First-principles data

non-crystalline In–Ga–Zn oxide with [In]:[Ga]:[Zn] = 2:1:3, O atom (bonded to 1 In, 1 Ga and 2 Zn at 1.88 to 2.31 Å), defect-free, quenched sample 4 by LAK on r2SCAN geometries (remark: such values missed their lab check; a learned potential made the glass) => C_Q(¹⁷O) 1.65 MHz
In-Zn-O in the amorphous phase (In:Zn at. ratio 1:1), O atom (bonded to 2 In and 2 Zn at 1.93 to 2.20 Å) (the lower in coupling of 2 such), defect-free, quenched sample 7 by r2SCAN with semicore states (remark: such values missed their lab check; a learned potential made the glass) => C_Q(¹⁷O) 0.97 MHz
non-crystalline In–Ga–Zn oxide with [In]:[Ga]:[Zn] = 1:1:4, O atom (bonded to 1 In and 3 Zn; 2.75 Å from the defect) at an O vacancy (charge +2; the missing O was bonded to 1 Ga and 2 Zn; nearest metals Zn at 2.1 Å, Zn at 2.3 Å, Ga at 2.9 Å, Zn at 3.1 Å and Zn at 3.2 Å) by LAK on r2SCAN geometries (remark: such values missed their lab check; a learned potential made the glass) => C_Q(¹⁷O) -0.87 MHz
non-crystalline In–Ga–Zn oxide with [In]:[Ga]:[Zn] = 1:3:6, O atom (bonded to 2 In and 2 Zn; 3.50 Å from the defect) at interstitial H (charge -1; as a hydroxyl; nearest metals Zn at 2.5 Å, Zn at 2.6 Å, In at 2.7 Å, In at 2.8 Å and In at 3.1 Å) by HSE06 on r2SCAN geometries (remark: such values missed their lab check; a learned potential made the glass; metals trap two of the electrons, and in HSE06 such forms are almost never as stable as charge +1) => C_Q(¹⁷O) -3.54 MHz
non-crystalline In–Ga–Zn oxide with [In]:[Ga]:[Zn] = 2:3:1, O atom (bonded to 2 In and 2 Ga; 2.85 Å from the defect) at an O vacancy (charge 0; the missing O was bonded to 1 In and 2 Ga; nearest metals Ga at 1.6 Å, Ga at 1.6 Å, In at 2.3 Å, Ga at 3.5 Å and Ga at 3.8 Å) by HSE06 on r2SCAN geometries (remark: such values missed their lab check; a learned potential made the glass) => C_Q(¹⁷O) -3.89 MHz
non-crystalline In–Ga–Zn oxide with [In]:[Ga]:[Zn] = 3:2:1, O atom (bonded to 2 In and 1 Ga; 3.86 Å from the defect) at an O vacancy (charge +2; the missing O was bonded to 4 In; nearest metals In at 2.2 Å, In at 2.4 Å, In at 2.5 Å, In at 2.5 Å and In at 3.0 Å) by LAK on r2SCAN geometries (remark: such values missed their lab check; a learned potential made the glass) => C_Q(¹⁷O) 4.50 MHz
non-crystalline In–Ga–Zn oxide with [In]:[Ga]:[Zn] = 4:2:3, O atom (bonded to 1 Ga and 2 Zn; 3.63 Å from the defect) at an O vacancy (charge 0; the missing O was bonded to 2 In and 2 Zn; nearest metals Zn at 1.8 Å, In at 1.9 Å, Zn at 2.1 Å, In at 2.4 Å and Ga at 3.4 Å) by LAK on r2SCAN geometries (remark: such values missed their lab check; a learned potential made the glass) => C_Q(¹⁷O) 4.21 MHz
Ga-Zn-O in the amorphous phase (Ga:Zn at. ratio 5:1), O atom (bonded to 3 Ga; 2.49 Å from the defect) at an O vacancy holding one H (charge +1; as H on metal; the missing O was bonded to 3 Ga; nearest metals Ga at 1.6 Å, Ga at 2.0 Å, Ga at 3.0 Å, Ga at 3.1 Å and Zn at 3.3 Å) by r²SCAN (remark: such values missed their lab check; a learned potential made the glass; includes a lasting rearrangement of the glass) => C_Q(¹⁷O) 5.46 MHz, ηQ 0.55
amorphous In2O3, O atom (bonded to 4 In at 2.15 to 2.28 Å), defect-free, quenched sample 5 by r2SCAN with semicore states (remark: such values missed their lab check; a learned potential made the glass) => C_Q(¹⁷O) 3.18 MHz
non-crystalline In–Ga–Zn oxide with [In]:[Ga]:[Zn] = 1:3:2, O atom (bonded to 2 Ga and 1 Zn at 1.83 to 1.99 Å), defect-free, quenched sample 8 by LAK on r2SCAN geometries (remark: such values missed their lab check; a learned potential made the glass) => C_Q(¹⁷O) 4.71 MHz
non-crystalline In–Ga–Zn oxide with [In]:[Ga]:[Zn] = 4:1:1, O atom (bonded to 2 In and 1 Ga; 2.66 Å from the defect) at interstitial H (charge -1; as H on metal; nearest metals Zn at 1.6 Å, In at 2.4 Å, Ga at 2.9 Å, In at 3.0 Å and In at 3.0 Å) by LAK on r2SCAN geometries (remark: such values missed their lab check; a learned potential made the glass; usually not the lowest form at this charge; the sign means little, as η is near 1) => C_Q(¹⁷O) 3.82 MHz
In-Ga-O in the amorphous phase (In:Ga at. ratio 2:1), O atom (bonded to 3 In at 2.07 to 2.12 Å), defect-free, quenched sample 7 by r2SCAN with semicore states (remark: such values missed their lab check; a learned potential made the glass; the sign means little, as η is near 1) => C_Q(¹⁷O) 3.78 MHz
Ga2O3 in the amorphous state, O atom (bonded to 3 Ga; 3.62 Å from the defect) at an O vacancy with one H 2.4 Å away (charge -1; as H on metal; the missing O was bonded to 4 Ga; the metals nearest to the vacant site are Ga at 1.2 Å, Ga at 1.5 Å, Ga at 3.2 Å, Ga at 3.4 Å and Ga at 3.4 Å) by HSE06 on r2SCAN geometries (remark: such values missed their lab check; a learned potential made the glass; metals trap two of the electrons) => C_Q(¹⁷O) 4.49 MHz
In-Ga-O in the amorphous phase (In:Ga at. ratio 1:5), O atom (bonded to 1 In and 2 Ga; 3.93 Å from the defect) at an O vacancy (charge 0; the missing O was bonded to 1 In and 2 Ga; nearest metals Ga at 1.4 Å, In at 2.0 Å, Ga at 2.7 Å, Ga at 2.9 Å and Ga at 3.3 Å) by LAK on r2SCAN geometries (remark: such values missed their lab check; a learned potential made the glass) => C_Q(¹⁷O) 5.52 MHz
amorphous In-Ga-Zn oxide (In:Ga:Zn = 10:1:1), O atom (bonded to 3 In and 1 Ga; 3.73 Å from the defect) at an O vacancy (charge +2; the missing O was bonded to 4 In; nearest metals In at 2.1 Å, In at 2.4 Å, In at 2.4 Å, In at 2.7 Å and In at 3.6 Å) by LAK on r2SCAN geometries (remark: such values missed their lab check; a learned potential made the glass) => C_Q(¹⁷O) 3.61 MHz
non-crystalline In–Ga–Zn oxide with [In]:[Ga]:[Zn] = 1:4:1, O atom (bonded to 2 Ga and 1 Zn at 1.86 to 1.92 Å), defect-free, quenched sample 6 by LAK on r2SCAN geometries (remark: such values missed their lab check; a learned potential made the glass) => C_Q(¹⁷O) 4.14 MHz
In-Zn-O in the amorphous phase (In:Zn at. ratio 2:1), O atom (bonded to 3 In and 1 Zn; 3.03 Å from the defect) at interstitial H (charge +1; as a hydroxyl; nearest metals Zn at 2.4 Å, Zn at 2.6 Å, In at 2.7 Å, In at 2.9 Å and In at 2.9 Å) by r²SCAN (remark: such values missed their lab check; a learned potential made the glass) => C_Q(¹⁷O) 2.65 MHz, ηQ 0.66
amorphous In-Zn oxide (In:Zn = 1:5), O atom (bonded to 4 Zn; 2.75 Å from the defect) at an O vacancy (charge +2; the missing O was bonded to 2 In and 2 Zn; nearest metals Zn at 2.3 Å, Zn at 2.4 Å, In at 2.4 Å, In at 2.7 Å and Zn at 2.9 Å) by HSE06 on r2SCAN geometries (remark: such values missed their lab check; a learned potential made the glass) => C_Q(¹⁷O) 2.49 MHz
Ga-Zn-O in the amorphous phase (Ga:Zn at. ratio 2:1), O atom (bonded to 2 Ga and 1 Zn; 3.24 Å from the defect) at an O vacancy (charge 0; the missing O was bonded to 2 Ga and 1 Zn; nearest metals Ga at 1.4 Å, Ga at 1.7 Å, Zn at 2.1 Å, Ga at 3.5 Å and Ga at 3.8 Å) by r²SCAN (remark: such values missed their lab check; a learned potential made the glass) => C_Q(¹⁷O) 3.10 MHz, ηQ 0.81
Ga-Zn-O in the amorphous phase (Ga:Zn at. ratio 1:2), O atom (bonded to 2 Ga and 1 Zn; to 2 Ga and 2 Zn without the defect; 2.93 Å from the defect) at interstitial H (charge -1; as H on metal; nearest metals Zn at 1.6 Å, Zn at 1.7 Å, Ga at 2.7 Å, Zn at 3.0 Å and Ga at 3.5 Å) by r²SCAN (remark: such values missed their lab check; a learned potential made the glass; usually not the lowest form at this charge; includes a lasting rearrangement of the glass) => C_Q(¹⁷O) 3.76 MHz, ηQ 0.84
non-crystalline In–Ga–Zn oxide with [In]:[Ga]:[Zn] = 3:1:1, O atom (bonded to 3 In and 1 Zn; 3.61 Å from the defect) at an O vacancy holding one H (charge +1; as H on metal; the missing O was bonded to 2 In, 1 Ga and 1 Zn; nearest metals Ga at 1.8 Å, Zn at 2.3 Å, In at 2.6 Å, In at 2.9 Å and In at 3.1 Å) by r²SCAN (remark: such values missed their lab check; a learned potential made the glass) => C_Q(¹⁷O) 2.27 MHz, ηQ 0.69
non-crystalline In–Ga–Zn oxide with [In]:[Ga]:[Zn] = 2:1:2, O atom (bonded to 3 In; 3.60 Å from the defect) at two interstitial H from a split H2 (charge 0; as one H on metal and a hydroxyl; the metals nearest to either H are Zn at 1.6 Å, In at 2.7 Å, In at 2.8 Å, Zn at 2.8 Å and In at 3.1 Å) by HSE06 on r2SCAN geometries (remark: such values missed their lab check; a learned potential made the glass) => C_Q(¹⁷O) 3.27 MHz
In-Ga-O in the amorphous phase (In:Ga at. ratio 1:2), O atom (bonded to 2 In and 2 Ga; to 1 In and 2 Ga without the defect; 3.64 Å from the defect) at an O vacancy holding one H (charge -1; as H on metal; the missing O was bonded to 2 In and 1 Ga; nearest metals In at 1.6 Å, Ga at 1.8 Å, In at 2.5 Å, Ga at 3.1 Å and Ga at 3.3 Å) by r²SCAN (remark: such values missed their lab check; a learned potential made the glass; metals trap two of the electrons, and in HSE06 such forms are almost never as stable as charge +1) => C_Q(¹⁷O) -3.33 MHz, ηQ 0.44
amorphous In-Zn oxide (In:Zn = 1:2), O atom (bonded to 3 In and 1 Zn; to 3 In without the defect; 2.83 Å from the defect) at an O vacancy holding one H (charge -1; as H on metal; the missing O was bonded to 2 In and 2 Zn; nearest metals Zn at 1.9 Å, In at 1.9 Å, Zn at 2.4 Å, In at 2.6 Å and Zn at 3.0 Å) by LAK on r2SCAN geometries (remark: such values missed their lab check; a learned potential made the glass; it may ionize in a larger cell; metals trap two of the electrons, and in HSE06 such forms are almost never as stable as charge +1; the sign means little, as η is near 1) => C_Q(¹⁷O) -2.28 MHz